* amorphous SiO2 with a surface OH density of 4.1 nm⁻², band of the twist of CH2 bonded to C and N (mixed with the umbrella of CH3 bonded to C; the higher in wavenumber of 2 such; one mode per cell) at the reacting site after the step O-H* + SiMe3(NEt2) → O-SiMe2(NEt2)* + CH4, slab model with a cell area of 1.5 nm²: PBEsol (remark: not checked against measurements; one small patch, and a learned potential made the glass; the product may have lower forms; rough, from few k-points) in-plane infrared intensity Ix + Iy per cell 0.1 km/mol